First-principles data

crystal & space group & system & functional & remark & substitution energy [eV] \\
\hline
CuZr2Sb3 & P-4m2 & Ge substituting for Sb (8-fold site), 1 in 12 & SevenNet-l3i5 (machine-learned potential) & - & 0.32 \\
TiNi2Al & Fm-3m & Si substituting for Al, 1 in 8 & SevenNet-l3i5 (machine-learned potential) & - & -0.01 \\
Zn$_{3}$BeTe$_{4}$ & P$\bar{4}$3m & I$_{Te}$, 1 of 16 replaced & SCAN+rVV10 & doubtful: it includes the strain energy of another functional's geometry & 1.67 \\
Zr$_{3}$S$_{3}$Se$_{2}$Te & P3m1 & Ta$_{Zr}$ (next to 6 S), 1 of 12 replaced & HSE06+D3(BJ) & - & 2.61 \\
B2 NiAl & Pm-3m & V substituting for Ni, 1 in 16 & GGA-PBEsol & - & 1.88 \\
Ga$_{2}$CrNb$_{6}$ & P31m & Cd$_{Ga}$, 1 of 6 replaced & r2SCAN+SOC & doubtful: it includes the strain energy of another functional's geometry & 2.16 \\
InAl4PAs4 & R3m & Ge substituting for As (site 3 of 4), 1 in 16 & PET-OMat-S (machine-learned potential) & - & 1.53 \\
Ti4CoCu3 & P4mm & Mo substituting for Ti (site 1 of 3), 1 in 16 & HSE & doubtful: it includes the strain energy of another functional's geometry & 0.36 \\
double perovskite PtLa$_{2}$MgO$_{6}$ & - & Cu$_{Mg}$, 1 of 4 replaced & GGA-PBEsol & - & 4.95 \\
Cu$_{3}$AsS$_{4}$ & Pmn2$_{1}$ & Fe$_{As}$, 1 of 4 replaced & r²SCAN & - & -0.94 \\
L12 TaIr3 & Pm-3m & Fe substituting for Ir, 1 in 24 & GGA-PBEsol & - & 0.82 \\
BiTeO$_{4}$ & P1 & Pb$_{Bi}$ (site 3 of 3), 1 of 8 replaced & r²SCAN & - & 1.32 \\